| Compound | Space group | Method | Remark | Formation energy from the elements [eV atom⁻¹] |
|---|---|---|---|---|
| Ta<sub>2</sub>Ir<sub>3</sub>Co<sub>3</sub> | Pm | AM05 | doubtful: it includes the strain energy of another functional's geometry | -0.48 |